Computed values

With rev-vdW-DF2, we obtain for atomic carbon adsorbed on rhodium (111) a shortest interfacial C–Rh bond, adsorbate C to surface Rh of 1.89 Å.